Simulation summary

We ran PBEsol ΔSCF on r2SCAN+rVV10 geometries on a surface Cu atom (bonded to 8 Cu, and to C of the adsorbate; level with the adsorbate-free surface's top heavy atom; one of 4 alike) beside reacted W(CO)6 (split into C5O5W (on Cu) and CO (on Cu)) on bare Cu(100) slab (θ = 0.99 nm⁻²) (remark: its lab check passed, but had no case like this; other products may be lower) and found that its binding energy of the Cu 2p3/2 photoemission line (zero at the Fermi level, calibrated using one measured line) is 932.89 eV and its XPS chemical shift of Cu 2p3/2 from the substrate component is 0.08 eV.

We ran r2SCAN ΔSCF on r2SCAN+rVV10 geometries on a surface Cu atom (bonded to 2 H and O, and to C of the adsorbate; 0.7 Å below the adsorbate-free surface's top heavy atom) beside reacted AlEt3 (split into C4H10Al (on Cu and O) and C2H5O (with O from the slab, with no bond to the surface)) on Cu2O(111) (clean surface) (θ = 0.81 nm⁻²) (remark: its lab check passed, but had no case like this; another termination may be more stable; the surface is metastable, as it has a lower form; its calibration, in a metal, may not carry over; other products may be lower; less sure for a transition metal in a compound) and found that its Cu 2p3/2 binding energy (referenced to the vacuum level of the adsorbate-free surface, calibrated to one measured line) is 938.00 eV.